DFT results

orthorhombic Sr3CaTe4 (No. 65), temp. 600 K by r2SCAN+rVV10 -> lattice thermal conductivity along the a axis within a single 100 nm grain 2.5 W/mK, intragrain lattice thermal conductivity along b for a grain size of 100 nm 2.3 W/mK, phonon thermal conductivity in the c direction inside one 100 nm grain 2.6 W/mK
hexagonal Ca3BiN (No. 194), temp. 300 K by r2SCAN+rVV10 -> lattice thermal conductivity along the a axis within a single 100 nm grain 1.8 W/mK, intragrain lattice thermal conductivity along b for a grain size of 100 nm 1.8 W/mK, phonon thermal conductivity in the c direction inside one 100 nm grain 9.5 W/mK
monoclinic Ba3Y2Cu2PtO10 (No. 12), temp. 600 K by DFT-r2SCAN -> lattice thermal conductivity along the a axis within a single 100 nm grain 1.7 W/mK, intragrain lattice thermal conductivity along b for a grain size of 100 nm 1.9 W/mK, phonon thermal conductivity in the c direction inside one 100 nm grain 1.8 W/mK
monoclinic YCuW2O8 (No. 13), temp. 300 K by DFT-r2SCAN -> lattice thermal conductivity along the a axis within a single 100 nm grain 2.0 W/mK, intragrain lattice thermal conductivity along b for a grain size of 100 nm 0.96 W/mK, phonon thermal conductivity in the c direction inside one 100 nm grain 1.5 W/mK
rhombohedral samarium oxyfluoride, temp. 300 K by DFT-r2SCAN -> lattice thermal conductivity along the a axis within a single 100 nm grain 5.8 W/mK, intragrain lattice thermal conductivity along b for a grain size of 100 nm 5.8 W/mK, phonon thermal conductivity in the c direction inside one 100 nm grain 3.6 W/mK
GaS (P-6m2), at 600 K by r2SCAN+rVV10 -> lattice thermal conductivity along the a axis within a single 100 nm grain 11 W/mK, intragrain lattice thermal conductivity along b for a grain size of 100 nm 11 W/mK, phonon thermal conductivity in the c direction inside one 100 nm grain 0.64 W/mK
ZnMoN2 (P63/mmc), at 600 K by DFT-r2SCAN -> lattice thermal conductivity along the a axis within a single 100 nm grain 7.7 W/mK, intragrain lattice thermal conductivity along b for a grain size of 100 nm 7.7 W/mK, phonon thermal conductivity in the c direction inside one 100 nm grain 2.5 W/mK
zircon-type EuCrO4, temp. 300 K by DFT-r2SCAN -> lattice thermal conductivity along the a axis within a single 100 nm grain 3.8 W/mK, intragrain lattice thermal conductivity along b for a grain size of 100 nm 3.8 W/mK, phonon thermal conductivity in the c direction inside one 100 nm grain 4.4 W/mK
Nb2Ru3Ge2 (R3m), at 300 K by DFT-r2SCAN -> lattice thermal conductivity along the a axis within a single 100 nm grain 9.5 W/mK, intragrain lattice thermal conductivity along b for a grain size of 100 nm 9.5 W/mK, phonon thermal conductivity in the c direction inside one 100 nm grain 7.6 W/mK
monoclinic Ba3TlBr (No. 11), temp. 300 K by r2SCAN+rVV10 (remark: metallic, and in good metals electrons carry most of the heat; the lattice part leaves out scattering by electrons, so may be too high) -> lattice thermal conductivity along the a axis within a single 100 nm grain 0.41 W/mK, intragrain lattice thermal conductivity along b for a grain size of 100 nm 0.53 W/mK, phonon thermal conductivity in the c direction inside one 100 nm grain 0.38 W/mK
alpha-lithium nitridovanadate, temp. 300 K by DFT-r2SCAN -> lattice thermal conductivity along the a axis within a single 100 nm grain 4.0 W/mK, intragrain lattice thermal conductivity along b for a grain size of 100 nm 4.0 W/mK, phonon thermal conductivity in the c direction inside one 100 nm grain 5.7 W/mK
AgPtIrO6 (P-31c), at 300 K by DFT-r2SCAN (remark: metallic, and in good metals electrons carry most of the heat; the lattice part leaves out scattering by electrons, so may be too high) -> lattice thermal conductivity along the a axis within a single 100 nm grain 8.6 W/mK, intragrain lattice thermal conductivity along b for a grain size of 100 nm 8.6 W/mK, phonon thermal conductivity in the c direction inside one 100 nm grain 2.3 W/mK
orthorhombic Rb2Th2S5 (No. 64), temp. 300 K by r2SCAN+rVV10 -> lattice thermal conductivity along the a axis within a single 100 nm grain 0.65 W/mK, intragrain lattice thermal conductivity along b for a grain size of 100 nm 1.5 W/mK, phonon thermal conductivity in the c direction inside one 100 nm grain 1.6 W/mK
triclinic Bi4O7 (No. 2), temp. 300 K by DFT-r2SCAN -> lattice thermal conductivity along the a axis within a single 100 nm grain 0.92 W/mK, intragrain lattice thermal conductivity along b for a grain size of 100 nm 0.85 W/mK, phonon thermal conductivity in the c direction inside one 100 nm grain 1.2 W/mK
monoclinic Ca2ScOsO6 (No. 14), temp. 300 K by DFT-r2SCAN -> lattice thermal conductivity along the a axis within a single 100 nm grain 4.3 W/mK, intragrain lattice thermal conductivity along b for a grain size of 100 nm 4.4 W/mK, phonon thermal conductivity in the c direction inside one 100 nm grain 4.6 W/mK
tetragonal Mg2SeS (No. 115), temp. 600 K by DFT-r2SCAN -> lattice thermal conductivity along the a axis within a single 100 nm grain 6.5 W/mK, intragrain lattice thermal conductivity along b for a grain size of 100 nm 6.5 W/mK, phonon thermal conductivity in the c direction inside one 100 nm grain 4.5 W/mK
Cs2CoSiO4 (Cmc21), at 300 K by r2SCAN+U -> lattice thermal conductivity along the a axis within a single 100 nm grain 1.6 W/mK, intragrain lattice thermal conductivity along b for a grain size of 100 nm 0.59 W/mK, phonon thermal conductivity in the c direction inside one 100 nm grain 1.0 W/mK
monoclinic Sr2NbN3 (No. 15), temp. 300 K by DFT-r2SCAN -> lattice thermal conductivity along the a axis within a single 100 nm grain 2.0 W/mK, intragrain lattice thermal conductivity along b for a grain size of 100 nm 1.7 W/mK, phonon thermal conductivity in the c direction inside one 100 nm grain 1.7 W/mK
triclinic MgFeSn2O6 (No. 1), temp. 300 K by r2SCAN+U -> lattice thermal conductivity along the a axis within a single 100 nm grain 5.5 W/mK, intragrain lattice thermal conductivity along b for a grain size of 100 nm 5.5 W/mK, phonon thermal conductivity in the c direction inside one 100 nm grain 4.7 W/mK
monoclinic Sr5Ge2N6 (No. 15), temp. 300 K by DFT-r2SCAN -> lattice thermal conductivity along the a axis within a single 100 nm grain 1.2 W/mK, intragrain lattice thermal conductivity along b for a grain size of 100 nm 0.99 W/mK, phonon thermal conductivity in the c direction inside one 100 nm grain 1.0 W/mK
alpha-cerium(III) sulfide, temp. 600 K by DFT-r2SCAN -> lattice thermal conductivity along the a axis within a single 100 nm grain 0.93 W/mK, intragrain lattice thermal conductivity along b for a grain size of 100 nm 1.5 W/mK, phonon thermal conductivity in the c direction inside one 100 nm grain 0.85 W/mK
UO3 (P212121), at 600 K by DFT-r2SCAN -> lattice thermal conductivity along the a axis within a single 100 nm grain 2.0 W/mK, intragrain lattice thermal conductivity along b for a grain size of 100 nm 2.1 W/mK, phonon thermal conductivity in the c direction inside one 100 nm grain 1.5 W/mK
rhombohedral Ba3LaBiS6 (No. 167), temp. 300 K by r2SCAN+rVV10 -> lattice thermal conductivity along the a axis within a single 100 nm grain 0.93 W/mK, intragrain lattice thermal conductivity along b for a grain size of 100 nm 0.93 W/mK, phonon thermal conductivity in the c direction inside one 100 nm grain 1.4 W/mK
BaLaON (Pca21), at 300 K by DFT-r2SCAN -> lattice thermal conductivity along the a axis within a single 100 nm grain 3.2 W/mK, intragrain lattice thermal conductivity along b for a grain size of 100 nm 2.3 W/mK, phonon thermal conductivity in the c direction inside one 100 nm grain 6.4 W/mK